First-principles data

amorphous In-Ga-O with In:Ga = 1:1, O atom (neighbours Ga at 1.83 Å (which has 4 O), Ga at 1.92 Å (4 O), Ga at 1.96 Å (3 O); 3.3 Å from the defect) at an O vacancy (charge 0; the missing O was bonded to 3 In and 1 Ga; nearest metals Ga at 1.6 Å, In at 2.1 Å, In at 2.6 Å, In at 2.6 Å and Ga at 3.6 Å), spectrum broadened by 1 eV, photon energies calibrated using the experimental ZnO peak by LAK with a full core hole on r²SCAN geometries (remark: such values missed their lab check; a learned potential made the glass) → O K-edge onset energy (σ = 0.25 Mb) 532.64 eV, O K-edge XAS intensity-weighted average energy (IWAE, 528–548 eV) 538.53 eV, 1st peak energy in O K-XANES (of 2 peaks) 534.4 eV, O K-edge XAS peak position (peak 2 of 2) 537.2 eV
low-density a-InGaZnO₄ model with ρ = 5.24 g·cm⁻³, mean spectrum of 8 random O atoms, quenched sample no. 6, free of defects, convolved with a 1 eV broadening function, energies calibrated on the observed peak of ZnO by r²SCAN with half a core hole (remark: such values missed their lab check; a learned potential made the glass) → O K-edge onset energy (σ = 0.25 Mb) 532.13 eV, O K-edge XAS intensity-weighted average energy (IWAE, 528–548 eV) 538.84 eV, photon energy at the only peak of the oxygen K-edge X-ray absorption spectrum 536.8 eV
amorphous Ga-Zn-O with Ga:Zn = 2:1, O atom (neighbours Ga at 1.83 Å (which has 4 O), Ga at 1.88 Å (5 O), Ga at 1.91 Å (4 O); 3.2 Å from the defect) at an O vacancy (charge 0; the missing O was bonded to 2 Ga and 1 Zn; nearest metals Ga at 1.5 Å, Ga at 1.6 Å, Zn at 3.3 Å, Ga at 3.3 Å and Ga at 3.5 Å), spectrum broadened by 1 eV, photon energies calibrated using the experimental ZnO peak by r²SCAN with half a core hole (remark: such values missed their lab check; a learned potential made the glass) → O K-edge onset energy (σ = 0.25 Mb) 532.92 eV, O K-edge XAS intensity-weighted average energy (IWAE, 528–548 eV) 539.72 eV, 1st peak energy in O K-XANES (of 3 peaks) 535.2 eV, O K-edge XAS peak position (peak 2 of 3) 538.4 eV, E_peak (O K-edge absorption, peak 3 of 3) 540.2 eV
amorphous form of In₂O₃, O atom (neighbours In at 2.13 Å (which has 6 O), In at 2.15 Å (6 O), In at 2.21 Å (6 O), In at 2.46 Å (6 O)), quenched sample no. 7, free of defects, convolved with a 1 eV broadening function, energies calibrated on the observed peak of ZnO by r²SCAN with a full core hole (remark: such values missed their lab check; a learned potential made the glass) → O K-edge onset energy (σ = 0.25 Mb) 531.67 eV, O K-edge XAS intensity-weighted average energy (IWAE, 528–548 eV) 538.13 eV, 1st peak energy in O K-XANES (of 3 peaks) 533.4 eV, O K-edge XAS peak position (peak 2 of 3) 538.6 eV, E_peak (O K-edge absorption, peak 3 of 3) 543.8 eV
amorphous In-Ga oxide (In:Ga = 1:5), O atom (neighbours Ga at 1.83 Å (which has 5 O), Ga at 1.92 Å (5 O), In at 2.16 Å (6 O)), defect-free, quenched sample 4, 1 eV broadening, energy scale calibrated to ZnO's measured peak by LAK with a full core hole on r²SCAN geometries (remark: such values missed their lab check; a learned potential made the glass) → O K-edge onset energy (σ = 0.25 Mb) 532.25 eV, O K-edge XAS intensity-weighted average energy (IWAE, 528–548 eV) 538.90 eV, 1st peak energy in O K-XANES (of 2 peaks) 533.8 eV, O K-edge XAS peak position (peak 2 of 2) 539.7 eV
amorphous In-Ga-O with In:Ga = 1:2, O atom (neighbours Ga at 1.79 Å (which has 4 O), Ga at 1.89 Å (5 O), Ga at 2.00 Å (6 O)), quenched sample no. 2, free of defects, convolved with a 1 eV broadening function, energies calibrated on the observed peak of ZnO by r²SCAN with a full core hole (remark: such values missed their lab check; a learned potential made the glass) → O K-edge onset energy (σ = 0.25 Mb) 532.64 eV, O K-edge XAS intensity-weighted average energy (IWAE, 528–548 eV) 538.81 eV, 1st peak energy in O K-XANES (of 3 peaks) 534.8 eV, O K-edge XAS peak position (peak 2 of 3) 538.2 eV, E_peak (O K-edge absorption, peak 3 of 3) 541.1 eV
amorphous Ga-Zn-O with Ga:Zn = 1:2, O atom (neighbours Ga at 1.89 Å (which has 4 O), Ga at 1.90 Å (4 O), Zn at 1.97 Å (4 O)), quenched sample no. 5, free of defects, convolved with a 1 eV broadening function, energies calibrated on the observed peak of ZnO by LAK with a full core hole on r²SCAN geometries (remark: such values missed their lab check; a learned potential made the glass) → O K-edge onset energy (σ = 0.25 Mb) 532.43 eV, O K-edge XAS intensity-weighted average energy (IWAE, 528–548 eV) 538.57 eV, 1st peak energy in O K-XANES (of 2 peaks) 535.4 eV, O K-edge XAS peak position (peak 2 of 2) 541.6 eV
amorphous In-Ga-Zn oxide (In:Ga:Zn = 1:2:1), O atom (neighbours Ga at 1.84 Å (which has 4 O), Zn at 1.93 Å (4 O), Zn at 1.96 Å (4 O)), defect-free, quenched sample 8, 1 eV broadening, energy scale calibrated to ZnO's measured peak by LAK with a full core hole on r²SCAN geometries (remark: such values missed their lab check; a learned potential made the glass) → O K-edge onset energy (σ = 0.25 Mb) 532.14 eV, O K-edge XAS intensity-weighted average energy (IWAE, 528–548 eV) 538.58 eV, 1st peak energy in O K-XANES (of 3 peaks) 533.9 eV, O K-edge XAS peak position (peak 2 of 3) 537.3 eV, E_peak (O K-edge absorption, peak 3 of 3) 547.1 eV
amorphous In-Ga-Zn-O (In:Ga:Zn = 2:3:1), O atom (neighbours Ga at 1.81 Å (which has 4 O), In at 2.14 Å (5 O), In at 2.17 Å (4 O); 3.38 Å from the defect) at an O vacancy (charge 0; the missing O was bonded to 3 In; nearest metals In at 1.8 Å, In at 2.0 Å, In at 2.5 Å, Zn at 3.4 Å and Ga at 3.5 Å), spectrum broadened by 1 eV, photon energies calibrated using the experimental ZnO peak by LAK with a full core hole on r²SCAN geometries (remark: such values missed their lab check; a learned potential made the glass) → O K-edge onset energy (σ = 0.25 Mb) 531.40 eV, O K-edge XAS intensity-weighted average energy (IWAE, 528–548 eV) 538.94 eV, 1st peak energy in O K-XANES (of 3 peaks) 535.6 eV, O K-edge XAS peak position (peak 2 of 3) 537.6 eV, E_peak (O K-edge absorption, peak 3 of 3) 545.2 eV
amorphous In-Ga-Zn oxide (In:Ga:Zn = 1:4:1), O atom (neighbours Ga at 1.84 Å (which has 4 O), In at 2.03 Å (5 O), Zn at 2.07 Å (5 O)), defect-free, quenched sample 1, 1 eV broadening, energy scale calibrated to ZnO's measured peak by r²SCAN with a full core hole (remark: such values missed their lab check; a learned potential made the glass) → O K-edge onset energy (σ = 0.25 Mb) 532.15 eV, O K-edge XAS intensity-weighted average energy (IWAE, 528–548 eV) 538.75 eV, 1st peak energy in O K-XANES (of 3 peaks) 533.9 eV, O K-edge XAS peak position (peak 2 of 3) 536.4 eV, E_peak (O K-edge absorption, peak 3 of 3) 538.5 eV
amorphous In-Zn-O with In:Zn = 5:1, O atom (neighbours In at 2.05 Å (which has 5 O), In at 2.11 Å (6 O), In at 2.12 Å (6 O)), quenched sample no. 1, free of defects, convolved with a 1 eV broadening function, energies calibrated on the observed peak of ZnO by LAK with a full core hole on r²SCAN geometries (remark: such values missed their lab check; a learned potential made the glass) → O K-edge onset energy (σ = 0.25 Mb) 531.31 eV, O K-edge XAS intensity-weighted average energy (IWAE, 528–548 eV) 538.16 eV, 1st peak energy in O K-XANES (of 2 peaks) 533.9 eV, O K-edge XAS peak position (peak 2 of 2) 538.4 eV
amorphous In-Ga-Zn-O (In:Ga:Zn = 3:1:2), O atom (of a hydroxyl; neighbours Zn at 2.11 Å (which has 4 O), In at 2.17 Å (5 O), In at 2.34 Å (6 O); H at 0.980 Å; 0.98 Å from the defect) at interstitial H (charge +1; as a hydroxyl; nearest metals Zn at 2.4 Å, In at 2.5 Å, Zn at 2.7 Å, In at 2.8 Å and Ga at 2.8 Å), spectrum broadened by 1 eV, photon energies calibrated using the experimental ZnO peak by LAK with a full core hole on r²SCAN geometries (remark: such values missed their lab check; a learned potential made the glass) → O K-edge onset energy (σ = 0.25 Mb) 533.76 eV, O K-edge XAS intensity-weighted average energy (IWAE, 528–548 eV) 538.74 eV, 1st peak energy in O K-XANES (of 2 peaks) 535.8 eV, O K-edge XAS peak position (peak 2 of 2) 538.2 eV